Crystal; System; Theory; Remark; log₁₀ of the net reaction rate per surface site (s⁻¹) at 150 °C, side reactions ignored; log₁₀ of the net reaction rate per surface site (s⁻¹) at 250 °C, side reactions ignored; log₁₀ of the net reaction rate per surface site (s⁻¹) at 350 °C, side reactions ignored; log₁₀ of the net reaction rate per surface site (s⁻¹) at 450 °C, side reactions ignored
methylated amorphous SiO2 (a model of SiOCH), with 2.8 Si-CH3 and 1.4 OH per nm²; reaction O-H* + CCTBA → O-Co2(CO)6(C6H10·H)* (CCTBA = dicobalt hexacarbonyl tert-butylacetylene), 1.45 nm² cell, gas at 10 Pa; transition-state theory on HSE06-D3(BJ)//r2SCAN+rVV10; "r2SCAN+rVV10 missed its lab check on sticking probabilities; a lower path may exist; one patch of a glass that a learned potential made; the product can fall back, so it assumes a further step that takes 1 s; the slab may have a lower form; with estimated vibrations"; -20.7; -18.1; -17.7; -17.5